Calculations on SrCaZnP$_2$ (Cmc2$_1$) with r²SCAN yield a single-crystal elastic constant C44 of 33.4 GPa, a single-crystal elastic constant C55 of 44.3 GPa and a single-crystal elastic constant C66 of 49.4 GPa.
With r²SCAN, we obtain for LaNi (Cmcm) a single-crystal elastic constant C44 of 23.5 GPa, a single-crystal elastic constant C55 of 11.5 GPa and a single-crystal elastic constant C66 of 12.8 GPa.
With r²SCAN, we obtain for LaAuAl (Imm2) a single-crystal elastic constant C11 of 148 GPa, a single-crystal elastic constant C12 of 47.4 GPa, a single-crystal elastic constant C13 of 55.8 GPa, a single-crystal elastic constant C22 of 108 GPa, a single-crystal elastic constant C23 of 55.9 GPa and a single-crystal elastic constant C33 of 108 GPa.
With r²SCAN, we obtain for Hf3CoNi2Al3 (P-62m) a single-crystal elastic constant C11 of 246 GPa, a single-crystal elastic constant C12 of 88.8 GPa, a single-crystal elastic constant C13 of 144 GPa, a single-crystal elastic constant C33 of 184 GPa and a single-crystal elastic constant C44 of 112 GPa.